r2SCAN + transition-state theory run on an O vacancy in amorphous InGaZnO4 of low density (5.24 g/cm³), 168-atom sample no. 7 (remark: a learned potential made the glass; not checked against measurements; corrected for the glass's own relaxation; a lower path may be missing) finished: log10 of the defect's diffusivity in cm²/s (at 100 °C, Fermi level at the conduction band minimum, with trapping at charge 0) = -20.3, log10 of the defect's diffusivity in cm²/s (at 200 °C, Fermi level at the conduction band minimum, with trapping at charge 0) = -16.1, log10 of the defect's diffusivity in cm²/s (at 300 °C, Fermi level at the conduction band minimum, with trapping at charge 0) = -13.3, log10 of the defect's diffusivity in cm²/s (at 400 °C, Fermi level at the conduction band minimum, with trapping at charge 0) = -11.4